Crystal	Symmetry	Case	experimental value	Theory	Remark	Polycrystalline transverse sound velocity [km s⁻¹]	Elastic-constant Debye temperature T_D [K]
HfZr3P4	P-6m2	-	-	PET-OMAD-S (machine-learned potential)	-	3.324	420.7
BePb3SSe3	Cm	-	-	r2SCAN	-	1.360	149.2
TbYIn2Al4	P4/mmm	-	-	PBEsol	-	3.066	368.9
YScN2	C2/m	-	-	PET-MAD-S 1.6 (machine-learned potential)	-	5.083	707.7
PdNiPt8La2	P63/mmc	-	-	MACE-MPA-0 (machine-learned potential)	-	2.070	260.7
Mg3AgFe2	P4/mmm	-	-	PBEsol	-	2.959	392.1
Al3In2As4Sb	Imm2	-	-	PBEsol	-	2.582	289.0
Ag2ZnAlTe4	Aem2	-	-	PET-OMat-S (machine-learned potential)	-	1.467	156.6
Li2CdSiS2Se2	Cc	-	-	SevenNet-l3i5 (machine-learned potential)	-	2.084	244.6
FeMnTi2	Pm-3m	-	-	PET-OMat-S (machine-learned potential)	-	3.343	473.1
Zn3BeTeS3	Ima2	-	-	PET-MAD-S 1.6 (machine-learned potential)	-	2.857	347.4
MgZrGa6	C2/m	C2/m order	-	PET-OMAD-S (machine-learned potential)	-	2.064	269.0
AsNO	I212121	on the lattice of PNO	-	LDA	-	1.992	291.8
Cu4Ni2PtCo	I4mm	-	-	PBEsol	-	2.461	364.8
RhNiCu2Al4	Imm2	-	-	SevenNet-l3i5 (machine-learned potential)	doubtful: it relaxed to a cell whose proportions differ from the given one's by over 8%	2.269	323.9
Ni3Co4Pt	P3m1	-	-	r2SCAN	-	2.933	433.0
Be2Ge2P3As	C2	-	-	r2SCAN	-	4.207	527.1
HfIr6Sn	Cmmm	Cmmm order	-	PET-MAD-S 1.6 (machine-learned potential)	-	2.736	363.9
Cu2Ni3Co	P-3m1	-	-	r2SCAN	-	3.013	452.9
Tl2ScYSe4	P2/m	-	-	r2SCAN	-	2.033	222.3
AgLiNi4Zr4	P4/mnc	-	-	PET-OMat-S (machine-learned potential)	-	2.413	315.4
Ga4Ru5Mn	P4/mmm	keeping the MnCo5Ga4 lattice	-	r2SCAN	-	3.837	563.2
Ir3FeZr4	I4/mmm	-	-	r2SCAN	-	2.042	263.7
Cu3AsSe4	Pc	-	Cu3AsSe4 (I-42m): transverse speed of sound = 2.1 km/s (298 K, ultrasound); Cu3AsSe4 (sphalerite, F-43m): Debye temperature = 169 K	PET-MAD-S 1.6 (machine-learned potential)	-	1.560	188.2